Computed values

| compound | system | functional | remark | defect-induced band-edge shift in cation plane 1 (referenced to EF) [eV] | defect-induced band-edge shift in cation plane 2 (referenced to EF) [eV] | defect-induced band-edge shift in cation plane 3 (referenced to EF) [eV] | defect-induced band-edge shift in cation plane 4 (referenced to EF) [eV] | defect-induced band-edge shift in cation plane 5 (referenced to EF) [eV] | defect-induced band-edge shift in cation plane 6 (referenced to EF) [eV] |
|---|---|---|---|---|---|---|---|---|---|
| metal-ferroelectric-metal stack of (111)-oriented Pca2_1 Hf0.5Zr0.5O2 and Pt(111) electrodes at zero bias | 6 cation planes thick, ordered alloy, fcc Pt strained to fit the film, abrupt single-domain model, polarization counted from cubic fluorite, polarized from bottom to top, with one O vacancy just above cation plane 4 from the bottom (by its place in the cubic fluorite), on a site that is fourfold in the bulk, one per 45 Å², neutral cell, planes counted from the interface that the polarization points away from | r2SCAN+rVV10 | not checked against measurements; an electrode reconstructed | -0.34 | -0.63 | -1.04 | -0.95 | -0.79 | -0.32 |